First-principles data

1. BiSbTe3 in P2/m, Sr dopant on a Bi site, alloy with an ordered atomic arrangement: r2SCAN+rVV10 Bader charge of the Sr atom (defect charge -1) 1.42 e